Calculated properties

Q: What does TASK on r2SCAN geometries give for Ge-doped β-Ga₂O₃ (C2/m, 2.5% of Ga sites substituted, 9.5×10²⁰ cm⁻³) (periodic array of neutral dopants, site beside 4 O, at the undoped r2SCAN lattice, site symmetry m, no spin-orbit coupling) (remark: the same calculation in HSE06 missed its lab check; another form is close in energy, and other methods may prefer it)?
A: The calculated Δ(EC − EV) of the pristine host with the same density n of jellium-compensated electrons is -0.034 eV, the increase in the optical gap ΔEg,opt (undoped host, equal electron density in jellium) is 0.953 eV, the optical effective mass for the same electron doping modelled by a uniform neutralising background instead of dopants is 0.437 m0 and the unscreened plasma frequency of the undoped host with the same number of electrons in a jellium background is 1.73 eV.

Q: What does RPBE give for the C interstitial at the (011) twin boundary of C54-type TiSi₂ (one solute atom per 1.13 nm², with a the shortest axis and c the longest) (remark: not checked against measurements; the fracture surfaces are metastable)?
A: The Rice-Wang strengthening energy per solute atom (positive = strengthening, negative = embrittling), solute in its most stable site on either fracture surface is -1.99 eV.

Q: What does rev-vdW-DF2 give for CH3CH2SH on pristine RuO₂(110) (coverage 0.85 per nm², intact) (remark: at best metastable, as a reacted form is lower in r2SCAN+rVV10)?
A: The length of the shortest adsorbate-to-surface S-Ru bond is 2.42 Å.

Task: estimate the LDA on r2SCAN+rVV10 geometries result for a free-standing (001) slab of tetragonal (P42/nmc) Hf₀.₅Zr₀.₅O₂ with 6 cation layers (indexed on a 3.6 × 3.6 × 5.2 Å cell, Hf and Zr in alternate planes, with 2 NH3 taken up on each face per 26 Å² cell) (remark: not checked against measurements; it may have no barrier to the lower form; only metastable).
Answer: surface energy (mean of both faces, relative to the crystal and free NH3 at 0 K) 0.20 J/m^2, E_form from bulk monoclinic P21/c and free molecular NH₃ at 0 K 137.5 meV per cation and mean NH₃ uptake energy per molecule, relative to the adsorbate-free film (negative if downhill) -1.204 eV